Simulation summary

[r²SCAN] Ti3Rh2Sn3 (P-62m): ΔE_f = -0.5 eV atom⁻¹
[r2SCAN+U] TlFePaO5 (No. 2): ΔE_f = -2.3 eV atom⁻¹
[r²SCAN] Zr2ZnSb3 (No. 115): ΔE_f = -0.6 eV atom⁻¹
[r²SCAN] SrHAsO4·H2O (No. 61): ΔE_f = -1.7 eV atom⁻¹
[r2SCAN+rVV10] RbSrIrCl6 (P312): ΔE_f = -1.8 eV atom⁻¹
[r2SCAN+rVV10] CsPuGeTe3 (No. 11): ΔE_f = -1.0 eV atom⁻¹
[r²SCAN] Na4PdPtH4 (P4/mmm): ΔE_f = -0.3 eV atom⁻¹
[r2SCAN+U] KCoScF6 (P312): ΔE_f = -3.4 eV atom⁻¹
[r²SCAN] Ru3Ga2Ge (No. 65): ΔE_f = -0.3 eV atom⁻¹
[r2SCAN+rVV10] C12H11ClO (No. 9): ΔE_f = -0.1 eV atom⁻¹
[r²SCAN] BaCuInSn2 (No. 44): ΔE_f = -0.4 eV atom⁻¹
[r²SCAN] Li3CaCuN2 (No. 74): ΔE_f = -0.5 eV atom⁻¹